r2SCAN predicts that ScCaB4 (#191) has an electron-phonon resistivity at 300 K of 19 micro-ohm cm.